First-principles data

crystal; case; theory; remark; core-level In 3d binding-energy shift (relative to its element's mean in the defect-free film) [eV]
underdense amorphous InGaZnO4 of density 4.75 g/cm³; "In atom (neighbours O at 2.04, 2.11, 2.13, 2.16 and 2.20 Å; nearest metal In at 3.18 Å), undefected host, quenched structure no. 6"; HSE06 ΔSCF on r²SCAN geometries; "not checked against measurements; a learned potential made the glass"; -0.05